Compound & Symmetry & System & Theory & Remark & Result \\
\hline
Cs2AlGaC4O12 & P-1 & -2% uniaxial strain along [100] & PET-OMat-S (machine-learned potential) & - & volume 13.7 Å³/atom \\
Al₂InN₆Sc₃ & Amm2, No. 38 & - & r2SCAN meta-GGA & doubtful & hole mass (harmonic mean over directions) 0.589 m_e \\
HgSe₄Zn₃ & P4̄m2, No. 115 & - & HSE06 hybrid DFT & - & energy of formation -0.72 eV/atom \\
Br₂IV & Ama2, No. 40 & collinear uudd ordering & DFT-LDA & - & net moment 0.00 μB/atom \\
InIrO₆Sr₂ & C2/m, No. 12 & +1.5% (001) biaxial strain & r2SCAN meta-GGA & - & volume 13.4 Å³/atom \\
SrBaZr2O6 & P4/mmm & - & r2SCAN meta-GGA & - & volume 14.6 Å³/atom \\
Ti2FeCo & P4/mmm & - & SevenNet-l3i5 (machine-learned potential) & - & elastic constant C44 35.28 GPa; Poisson's ratio (Hill average) 0.390; longitudinal speed of sound in a polycrystal 5.973 km/s; transverse speed of sound in a polycrystal 2.533 km/s; elastic Debye temperature 362.8 K \\
AgMnTe₂ & Cm, No. 8 & - & HSE06 hybrid DFT & - & net moment 0.00 μB/atom \\
MgZn2O3 & I-4m2 & - & r2SCAN meta-GGA & - & energy of formation -2.07 eV/atom \\
CdMg₂Se₅Zn₂ & I4̄m2, No. 119 & - & DFT (PBEsol) & - & mean electron mass 0.12 m_e \\
Be₃Mg₃Se₅Te & P3m1, No. 156 & - & DFT (PBEsol) & - & bulk modulus 56 GPa \\
C₇Sn₉ & P3m1, No. 156 & - & r2SCAN+rVV10 & - & calculated band gap 0.00 eV \\